According to r2SCAN with HSE06 band edges, Sr$_{\mathrm{Ag}}$ in AgAuO$_{2}$ (No. 14) (Δμ from equilibrium with the host's decomposition products) has a formation energy at the VBM for charge state +1 of 0.80 eV and a formation energy at the VBM for charge state 0 of 2.53 eV.
According to r2SCAN with HSE06 band edges, Li$_{\mathrm{Zn}}$ in Zn$_{3}$BeSe$_{4}$ (No. 121) (lattice site 2a (0 0 0), growth environment most favourable for its incorporation) has a formation energy at the VBM for charge state 0 of 1.08 eV and a formation energy at the VBM for charge state -1 of 1.17 eV.
At the r2SCAN with HSE06 band edges level, Tl$_{\mathrm{S}}$ in TlTaS$_{3}$ (No. 62) (growth environment most conducive to this defect, lattice site 4c (0.31, 0.25, 0.5)) (remark: further charges may be stable) shows a formation energy at the VBM for charge state +3 of -0.60 eV and a formation energy at the VBM for charge state +2 of 0.03 eV.
At the r2SCAN+rVV10 with HSE06 band edges level, Sc$_{\mathrm{Mg}}$ in wurtzite magnesium selenide (growth conditions giving the lowest defect formation energy) (remark: further charges may be stable) shows a formation energy at the VBM for charge state +1 of -1.71 eV.